the gas-phase dissociative ionization e⁻ + Co(C2Me2)(CO)2(NO) → Co(C2Me2)(CO)(NO)⁺ + CO + 2 e⁻, C2Me2: 2-butyne / ωB97M-V//ωB97X-D3(BJ) (remark: not checked against measurements; far from the other functionals; spin-contaminated) / thermochemical reaction threshold ΔE(0 K): 7.40 eV
substitutionally Cl-doped Zn₂SnO₄ (P₄₁₂₂) (6.25% of O sites, 3.1×10²¹ cm⁻³), periodic array of neutral dopants, site beside 3 Zn and 1 Sn, at the undoped r2SCAN lattice, no spin-orbit coupling / DFT-r2SCAN (remark: not checked against measurements) / shift on doping of the fourth-lowest level into which the valence band edge splits: 0.049 eV / spectral weight of the fourth-lowest level into which the valence band edge splits: 30 %
beta-Ga2O3 (C2/m), Pd on Ga's site, charge -1, spin 1, on the Ga site with 6 O at a mean 2.00 Å, about Cs symmetry, nucleus: Ga with 6 O at 1.95 to 2.10 Å, 3.1 Å from the atom with the most spin, mean of 2 alike / r²SCAN on HSE06 geometries / CQ(⁶⁹Ga): 13.3 MHz / spin density integrated over the atom's Voronoi cell: -0.002 electrons
amorphous In-Zn oxide (In:Zn = 1:1), In atom (bonded to 5 O at 2.08 to 2.27 Å), defect-free, quenched sample 6 / LAK on r²SCAN geometries (remark: such values missed their lab check, which had only other elements; a learned potential made the glass) / ¹¹⁵In NMR quadrupolar coupling parameter C_Q: -158 MHz
amorphous multicomponent oxide with In, Ga and Zn cations in a mole ratio of 2:1:3, nearest metal to an H on metal at an O vacancy holding one H (charge -1; with two electrons trapped on metals) / HSE06 on r²SCAN geometries (remark: such values missed their lab check; a learned potential made the glass; most sites may ionize in a larger cell; some sites aren't minima in HSE06; some sites include a lasting rearrangement of the glass; most sites are probably less stable than at charge +1) / arithmetic mean of the unsigned ⁶⁷Zn quadrupole couplings C_Q (eQV_zz/h) at 11 such zinc sites: 24.2 MHz / min abs(C_Q) of ⁶⁷Zn over 11 sites where the atom is Zn: 10.1 MHz / upper end of the range of ⁶⁷Zn C_Q magnitudes across 11 sites occupied by zinc: 39.6 MHz / 1σ scatter of absolute ⁶⁷Zn C_Q values over 11 sites occupied by Zn: 8.5 MHz / size of the quadrupole coupling C_Q of ⁶⁷Zn, mean over the 8 sites where it's bonded to 3 O and 1 H: 24.4 MHz / size of the quadrupole coupling C_Q of ⁶⁷Zn, mean over the 3 sites where it's bonded to 4 O and 1 H: 23.8 MHz
pre-reaction complex of the gas-phase ligand exchange SnH₂(CH₃)₂ + AlH₃ → SnH₃(CH₃) + AlH₂(CH₃), spin singlet / ωB97X-D3(BJ) / Sn–C distance (bond broken in the reaction): 2.12 Å / Mayer bond order of the reaction's scissile Sn–C bond: 1.08 / Al–H distance (bond broken in the reaction): 1.60 Å / Mayer bond order of the reaction's scissile Al–H bond: 0.89 / Sn–H distance (bond formed in the reaction): 2.92 Å / Sn-H Mayer bond order (bond formed by the reaction): 0.05
tantalum(IV) carbide (TaC) (Fm3̄m) / DFT-r2SCAN (remark: not checked against measurements) / bulk Sharvin conductance per unit area in the [011] direction at 300 K: 1.07 ×10¹⁵ S/m²
bare Rh(111) surface, ordered monolayer of the thiol C11H22S (R-SH → RS* + ½ H2, R = undec-10-enyl), areal density 5.36 nm⁻², 1-molecule supercell / rev-vdW-DF2 (remark: this kind of calculation missed its lab check; such tilts were far too large) / angle between the chain axis and the surface normal: 1 degrees
OH-terminated α-cristobalite SiO₂(101) with 4.9 OH nm⁻² as single silanols, reaction O-SnMe3* + NH3 → O-SnMe2(NH2)* + CH4 (co-reactant's ligand exchange; following O-H* + SnMe4 → O-SnMe3* + CH4; the grafted Sn is bonded to one O of the surface), 1.63 nm² surface cell / r²SCAN+rVV10 (remark: this method missed its lab check on barriers; a higher saddle may lie on the way) / energy barrier relative to the adsorbed reactants: 1.54 eV / energy of the transition state with respect to the infinitely separated reactants: 0.85 eV / reverse barrier, transition-state energy minus that of an intermediate: 1.63 eV
amorphous GaZnO_x (Ga/Zn = 2/1), O atom (bonded to 3 Ga at 1.85 to 1.92 Å), quenched structure 7, no defects / r²SCAN with semicore states (remark: such values missed their lab check; a learned potential made the glass) / ¹⁷O quadrupole coupling C_Q (eQV_zz/h): 6.62 MHz
InGaZnO₄ in the R3m structure with 11.1% Ce occupancy of the Zn positions (dopant density 1.4×10²¹ cm⁻³), Ga and Zn on separate crystal planes, periodically arranged neutral dopants, cell fixed to the undoped r2SCAN one, spin-orbit interaction omitted / TASK on r²SCAN geometries (remark: not checked against measurements) / penetration of the Fermi level into the rigid conduction band of the undoped host filled with as many electrons: 1.249 eV / D(EF) for rigid bands of the pure host at matched electron density: 2.1e+21 per eV per cm³
N vacancy with added 2 H near the interface of pseudomorphic Al0.25Ga0.75N on GaN(0001), 1.6 Å inside GaN from interface 1, Al₀.₂₅Ga₀.₇₅N/GaN on the (0001) Ga face / DFT-HSE06 (remark: one site in one model; its depth differs with its charge; not checked against measurements) / total binding energy with respect to 2 isolated H atoms (positive = stable), with the charge state held at +2: 3.59 eV
slab model of the antipolar orthorhombic Pbca Hf₀.₅Zr₀.₅O₂ (010) surface (free-standing, 6 cation layers), indices based on a 10.0 × 5.2 × 5.1 Å unit cell, layered Hf/Zr ordering, 2 adsorbed H₂O per face, 51 Å² surface cell / LDA on r²SCAN+rVV10 geometries (remark: the same calculation in r2SCAN+rVV10 missed its lab check; the bare film is only metastable) / adsorption energy per H₂O relative to the bare film (negative if favorable): -2.535 eV
As dangling bond (backed by two Ga and one In) with added OH near the interface of Al2O3 on In0.5Ga0.5As(110), 1.0 Å into the In₀.₅Ga₀.₅As from interface 2, lower (110) face of In₀.₅Ga₀.₅As against Al₂O₃ / DFT-r2SCAN (remark: one site in one model; the site was built around H, so may be tight; a lower structure may be missing; the passivant also bonds to other atoms; not checked against measurements) / E_pass with O₂ and H₂ molecules, EF at midgap of In₀.₅Ga₀.₅As, negative means exothermic: -1.70 eV / reaction energy for defect + H₂O → passivated defect + 1/2 H₂ (negative if exothermic), Fermi level at midgap of In₀.₅Ga₀.₅As: 0.79 eV
thermal ALD of TiSi2 on Si-terminated C49-TiSi2(021) (axes a < c < b) from Ti(CH3)2Cp2, then Si2H6, doses: 10 Pa for 2 s then 100 Pa for 10 s, with 5 s purges / a mean-field microkinetic model on rev-vdW-DF2 (worse than guessing on published processes) (remark: this model missed its lab check; the model has no sink for the precursor's carbon, so any that stays limits growth; no growth of TiSi2, with solid SiC favoured; that may be false, as this functional puts deposition too far uphill) / net Si gain per ALD cycle at a substrate temperature of 100 °C: 0.00 atoms/nm² / net Ti gain per ALD cycle at a substrate temperature of 100 °C: 0.00 atoms/nm² / net Si gain per ALD cycle at a substrate temperature of 200 °C: 0.00 atoms/nm² / net Ti gain per ALD cycle at a substrate temperature of 200 °C: 0.00 atoms/nm² / net Si gain per ALD cycle at a substrate temperature of 300 °C: 0.00 atoms/nm² / net Ti gain per ALD cycle at a substrate temperature of 300 °C: 0.00 atoms/nm²
parallel bilayer of CdI2-type CaBr2 sliding from AbC AbC to AbC BcA stacking, site order: bottom to top, uppercase = anion / r²SCAN+rVV10 (remark: not checked against measurements) / interlayer binding energy (in AbC BcA stacking): 9.51 meV/Å² / interlayer sliding barrier out of the AbC BcA stacking: 16.14 meV per unit cell / sliding barrier per area (out of AbC BcA stacking): 1.045 meV/Å² / energy barrier for sliding out of AbC AbC stacking: 13.63 meV per unit cell / peak interlayer shear stress (out of AbC BcA stacking): 214 MPa